[r²SCAN] La4PdAu3 (Pmm2, #25): La 5d contribution to N(E_F) in states per eV per La atom = 1.07, La 4f contribution to N(E_F) in states per eV per La atom = 0.11, Pd 4d contribution to N(E_F) in states per eV per Pd atom = 0.096, Au 5d contribution to N(E_F) in states per eV per Au atom = 0.052
[r2SCAN+U+rVV10] MgMn2Br6 (C2/m): hole effective mass along [010] = 0.63 m_0, m_h* along a = 21 m_0
[r²SCAN] Cu2AlBS4 (I-4, #82): cell volume per atom = 16.1 Å³ per atom
[r²SCAN] Ni6Zn5Ge (Cmmm, #65): L* = 77, CIE 1976 a* coordinate = 0.00, b* = 12, CIELAB chroma = 12
[r²SCAN] PbTc(PO4)2 (C2/m, #12): spacing between the uppermost valence band and the next one of like spin = 0.18 eV
[HSE] BaPt5Ge3 (Cmcm): theoretical band-gap energy = 0.00 eV
[r2SCAN+rVV10 shifted to the HSE06 gap] Cs2TbDyS4 (P-3m1): n_o(589 nm) = 2.30, n (E ∥ c, λ = 589 nm) = 2.23
[r²SCAN] cupric sulfate (P-42c, #112): theoretical band-gap energy = 0.93 eV
[r²SCAN] ZnSnTeO6 (P-31c): theoretical minimum vertical band gap in the presence of SOC = 2.31 eV
[r²SCAN] Am(CN2)Cl (P2_1/m, #11): nearest-neighbour C–N distance = 1.21 Å, nearest-neighbour Am–N distance = 2.48 Å, nearest-neighbour Am–Cl distance = 2.99 Å
[r2SCAN+rVV10] KCuHgS2 (P2/c, #13): splitting of the top two valence bands = 0.37 eV
[r²SCAN] Ca8CuZn2 (C2/m): slope of ln(magnetic moment) vs. ln(volume) = 0.72, bulk modulus under hydrostatic loading = 23.9 GPa
[r²SCAN] Ca2YScSe4 (P2/m): (ρλ)_max (worst transport axis) = 28.6 ×10⁻¹⁶ Ω m²
[r2SCAN+U] NaBaUCl6 (P-31c, #163): m*_DOS (electrons) = 6.1 m_0, conduction band effective density of states N_c at 300 K = 3.7e+20 cm^-3, energy offset of the next same-spin conduction band = 0.00 eV, energy offset to the CBM of the other spin channel = 0.45 eV, hole density-of-states effective mass = 38 m_0, VB effective density of states at 300 K = 5.9e+21 cm^-3
[r2SCAN+rVV10] Na3Cd2USe6 (C2/m, #12): nearest-neighbour U–Se distance = 2.77 Å, nearest-neighbour Cd–Se distance = 2.83 Å, nearest-neighbour Na–Se distance = 2.95 Å
[HSE] LiYI3 (P21/m): maximum absolute site-projected moment within Y spheres = 0.43 Bohr magnetons